Calculated properties

compound	space group	case	method	remark	low-frequency dielectric constant
orthorhombic CdZn<sub>3</sub>SeTe<sub>3</sub>	Amm2	-	GGA-PBEsol	doubtful	12.1
orthorhombic Cd<sub>2</sub>Mg<sub>2</sub>SSe<sub>3</sub>	Amm2	-	GGA-PBEsol	-	8.7
tetragonal AgZnAsO<sub>4</sub>	I-4	(001)-plane biaxial strain: +0.75%	GGA-PBEsol	-	8.7
tetragonal K<sub>2</sub>BaTa<sub>2</sub>O<sub>7</sub>	I4/mmm	constrained to the K<sub>2</sub>SrTa<sub>2</sub>O<sub>7</sub> lattice	r²SCAN	-	30.2